Simulation summary

the reaction Ru(chd)(CO)3* → Ru(chd)(CO)2* + CO* on Ru(0001) (chd: 1,3-cyclohexadiene) was studied in RPBE//rev-vdW-DF2 (remark: this method puts whole depositions too far uphill), where its energy change of the surface reaction, each species adsorbed on its own equals -0.77 eV.